We ran r2SCAN+D3(BJ) on hexagonal mercury oxide (+1.5% biaxial strain in the (10-10) plane, other dimensions held) (remark: doubtful) and found that its harmonic average of the effective mass of holes over crystal directions is 1.658 m_e.